Q: What does RPBE//rev-vdW-DF2 give for BH* on Co(0001) (0.85 nm² cell) (remark: not checked against measurements)?
A: The adlayer formation energy per adsorbate at 21.2/nm², with gaseous BH3 and H2 as reference states is -0.88 eV and the adlayer formation energy per adsorbate at 23.5/nm², with gaseous BH3 and H2 as reference states is -0.78 eV.

Q: What does RPBE//rev-vdW-DF2 give for an adsorbed (CH3)3CN layer on Si-terminated h-MoSi2(10-11) (1.07 nm² cell) (remark: not checked against measurements; the surface itself rearranges; a forced packing, past saturation)?
A: The average formation energy per adsorbate at a coverage of 4.7 nm⁻², relative to gas-phase CH4, NH3 and H2 is 5.08 eV.